Simulation summary

Sr3Bi2Se6 (space group R-3m), +1.2% uniaxial strain along [1-100] | rev-vdW-DF2 | volume: 29.9 Å³ per atom
InAlS2Se (space group Cmc21) | MACE-MPA-0+D3(BJ) (machine-learned potential) | lowest optical phonon at the zone centre (negative if imaginary): 41.85 cm⁻¹
intermetallic MnGa2Al6 (space group P-62m, no. 189), +2% uniaxial strain along [0001] | r2SCAN+rVV10 | calculated band gap: 0.00 eV
titanium platinum sulfide Ti2PtS6 (space group P-3m1, no. 164) | DFT (LDA) (remark: doubtful: it includes the strain energy of another functional's geometry) | formation energy: -1.13 eV per atom